Simulation summary

formula, space group, system, expt., functional, remark, result
Al8Pt2Rh3Ir3, "Fmm2, #42", -, -, LDA, doubtful: it includes the strain energy of another functional's geometry, enthalpy of mixing ΔH_mix from the Pmmm end members Rh3PtAl4 and Ir3PtAl4 1.610 meV/atom
RhIr3Ba4Sb4F4, "I-42m, #121", -, -, PET-MAD-S 1.6 (machine-learned potential), -, heat of formation -1.99 eV per atom
Ba4ZnAg2Al, Pmm2, -, -, r²SCAN, -, density of electronic states g(E) within roughly 0.4 eV on either side of the Fermi level 0.893 states/eV per atom
(010) GaBiSe3 surface, "P21/m, #11", 11.7 Å film, -, HSE06, -, valence band maximum below the vacuum level 6.00 eV
(10-10) europium surface, "P63/mmc, #194", 9.9 Å film, -, PBEsol, -, E_surf 0.64 J/m²
ZrPtPdIn, F-43m, "(110) surface, 4.6 Å film", -, HSE06, -, density of electronic states g(E) within roughly 0.2 eV on either side of the Fermi level 0.608 states/eV per atom
Ti7Rh, Immm, -, -, r²SCAN, -, density of electronic states g(E) within roughly 0.2 eV on either side of the Fermi level 1.226 states/eV per atom
Hf3STe5, "P3m1, #156", -, -, r2SCAN+D3(BJ), -, cell length a 3.908 Å; c-axis lattice parameter 19.94 Å
In5Ba3, "P63/mmc, #194", "Ga incorporated on the In sublattice (Ga_In) (3-fold site), 1 in 20", -, r2SCAN+SOC, -, density of electronic states g(E) within roughly 0.4 eV on either side of the Fermi level 0.480 states/eV per atom
Cd5MgS6, "P3m1, #156", "Te incorporated on the S sublattice (Te_S) (site 2 of 6), 1 in 18", -, PBEsol, -, calculated widest DOS gap near the Fermi level EF 1.015 eV; calculated energy of the lowest unoccupied state relative to the highest occupied state 1.015 eV
vanadium nitride, "I41md, #109", -, VN (Fm-3m): formation enthalpy -217.2 kJ/mol (298 K), SevenNet-0 (machine-learned potential), -, heat of formation -1.06 eV per atom
TlCs2As, "P21/m, #11", -, -, PBEsol, -, bulk modulus B 12 GPa
(001) InPdBa surface, "C2/m, #12", 11.4 Å film, -, HISS, -, density of electronic states g(E) within roughly 0.2 eV on either side of the Fermi level 0.481 states/eV per atom
CoK5SeO2, "P4/mmm, #123", "neutral Co vacancy (V_Co), 36-atom cell, from the pure elements", -, r²SCAN, -, defect formation energy 2.48 eV
NiCrMg6O8, "P4/mmm, #123", "neutral Mg vacancy (V_Mg) (site 1 of 3), 32-atom cell, from the pure elements", -, r²SCAN, -, defect formation energy 3.28 eV
NaAlSe2, C2/c, "(010) surface, 13.2 Å film", -, HSE06, -, valence band maximum below the vacuum level 6.59 eV
(100) Ni2CoMn surface, "I4/mmm, #139", 6.9 Å film, -, PBEsol, -, work function φ 4.71 eV
silver antimony telluride, "C2/m, #12", -, "AgSbTe2 (Fm-3m): band gap 0.01 eV (very narrow gap, indirect)", HSE06, -, calculated band gap 0.00 eV
(10-10) ZnTi3N surface, "P63/mmc, #194", 9.8 Å film, -, LDA, -, density of electronic states g(E) within roughly 0.2 eV on either side of the Fermi level 0.871 states/eV per atom
ZnNi2V, "P4/mmm, #123", -, -, HSE06, -, density of electronic states g(E) within roughly 0.4 eV on either side of the Fermi level 0.429 states/eV per atom
(010) MoSc3N4 surface, "P2/c, #13", 12.4 Å film, -, HSE12, -, calculated direct band gap 0.461 eV
V2ScLuO8, "I-4, #82", -, -, PET-OMat-S (machine-learned potential), -, shear modulus (VRH average) 48.46 GPa; E_VRH 131.4 GPa; highest Γ-point phonon frequency of the simulation cell 796.5 cm⁻¹; enthalpy of mixing ΔH_mix from the I41/a end members ScVO4 and LuVO4 3.725 meV/atom; νH 0.355; longitudinal sound velocity vl (polycrystalline) 6.236 km/s
(001) FeSc4Te surface, "C2/c, #15", 10.1 Å film, -, PBEsol, -, work function φ 3.22 eV
Cs2H2SSe, "P-1, #2", -, -, PBEsol, -, median optical transition energy 7.389 eV